DFT results

At the LDA level, a 2D form of Bi$_{3}$SbTe$_{6}$ (#8) (1 layer) shows an electron effective mass m* of 0.09 mₑ.
According to LDA, a (110) slab of PbTe (#225) (13.5 Å film) has a surface energy of 0.4 J m⁻².
At the PBE level, a (001) slab of η-Ta$_{2}$N$_{3}$ (8.1 Å film) shows a vacuum work function of 4.5 eV.
According to PBEsol, the (11-20) surface of wurtzite GaP (P63mc) (9.7 Å film) has a surface energy of 0.8 J m⁻². In experiments on GaP (F-43m), the surface energy is 0.94 J/m² ((110) face, fracture energy, fracture experiments).
At the WC level, L12 Fe$_{3}$Ga shows a density of states within about 0.2 eV of the Fermi energy of 0.533 states/eV per atom, a Fermi-surface average of v$_{F}$ of 2.609 10⁵ m/s, a spin polarization around the Fermi energy of -7.22 % and a maximum spin magnetic moment on a single atom of 2.326 Bohr magnetons. When Fe3Ga (Fm-3m) is measured, the ordered moment is 2.18 μB (for Fe, 298 K, site D).
At the r2SCAN level, BaSrBi$_{3}$Sb$_{3}$ (#115) (remark: doubtful: it includes the strain energy of another functional's geometry) shows an energy relative to the composition-weighted average of BaSrBi$_{6}$ and BaSrSb$_{6}$ in their P4/mmm forms of -4.200 meV atom⁻¹.
According to PBEsol, a (100) slab of Hf$_{3}$Si$_{2}$ (#127) (7.0 Å film) has a density of states within about 0.2 eV of the Fermi energy of 1.073 states/eV per atom.
According to PBEsol, SrPbHfTiO$_{6}$ (#47) has a directional harmonic mean hole mass ⟨1/m$_{h}$*⟩⁻¹ of 0.484 mₑ and a highest zone-center phonon frequency of the computed cell of 815.0 cm^-1.
According to PBE, a neutral $\mathrm{Al_{As}}$ center in ordered AlP$_{0.8}$As$_{0.2}$ (#82) (40-atom cell, from the pure elements) has a defect formation enthalpy ΔH$_{f}$ of 3.9 eV.
At the GFN1-xTB (tight binding) level, a neutral $\mathrm{Ge_{Si}}$ center (site 1 of 3) in ordered Ge$_{0.125}$Si$_{0.875}$ (#146) (32-atom cell) shows a density of states within about 0.4 eV of the Fermi energy of 0.217 states/eV per atom.
At the PBEsol+D3(BJ) level, a neutral $\mathrm{Al_{As}}$ center in ordered AlAs$_{0.5}$P$_{0.5}$ (#115) (32-atom cell, from the pure elements) (remark: doubtful: it includes the strain energy of another functional's geometry) shows a defect formation enthalpy ΔH$_{f}$ of 3.9 eV.
At the PBEsol level, a (11$\bar{2}$0) slab of In$_{2}$AlPSb$_{2}$ (#156) (4.4 Å film) shows a surface energy of 0.3 J m⁻².